formula	symmetry	case	functional	remark	result
MgGe₃S₂Se₂	R3̄m	-	LDA	-	reciprocal of the direction-averaged inverse hole effective mass 0.182 mₑ
Mg₂CdZnO₄	P3m1	biaxially strained by -1.2% in the (0001) plane	rSCAN	-	reciprocal of the direction-averaged inverse hole effective mass 1.093 mₑ
Ba₂SeH₂	I4/mmm	uniaxial strain ε = -1.6% along [100]	WC	doubtful	reciprocal of the direction-averaged inverse hole effective mass 1.916 mₑ
MgPb₄S₅	R3̄m	-	r2SCAN	-	reciprocal of the direction-averaged inverse hole effective mass 0.193 mₑ
Zr₄IrRh₃As₄	P4̄3m	-	r2SCAN	-	reciprocal of the direction-averaged inverse hole effective mass 0.319 mₑ; polycrystalline shear modulus in the Voigt-Reuss-Hill approximation 64.72 GPa; Young's modulus (Voigt–Reuss–Hill average) 171.4 GPa; elastic constant C11 231.7 GPa; elastic constant C12 128.3 GPa
Ba₂AlGaSn₂H₂	P3m1	-	PBEsol	-	reciprocal of the direction-averaged inverse hole effective mass 0.390 mₑ
C6Cl4O6Ru2	C2/m	at 2 GPa	LDA	doubtful	reciprocal of the direction-averaged inverse hole effective mass 3.897 mₑ
RbLiSiF₆	P312	-	HSE06	doubtful	reciprocal of the direction-averaged inverse hole effective mass 8.124 mₑ